formula; space group; case; experiment; theory; remark; formation energy [eV per atom]
TiCoO3; R-3; -; formation enthalpy -291.5 kcal/mol (298 K); rSCAN; doubtful: it includes the strain energy of another functional's geometry; -2.5
Tl4H3F; -; sheet; -; MS2; -; 0.0
IrMnBr6; C2/c; -; -; DFT-LDA; doubtful: it includes the strain energy of another functional's geometry; -0.7
LaOBiSeS; -; 2D slab; -; PBEsol+D3(BJ); doubtful: it includes the strain energy of another functional's geometry; -1.7